Computed values

r2SCAN gives interstitial Cr in ceria (CeO2) (space group Fm-3m) (remark: a lower state may be missing) a unpaired electrons (charge +6) of 0.0, a unpaired electrons (charge +5) of 1, a unpaired electrons (charge +4) of 2, a unpaired electrons (charge +3) of 3, a unpaired electrons (charge +2) of 0.0 and a local moment on the Cr atom (charge +5, in its PAW sphere) of 0.94 μB.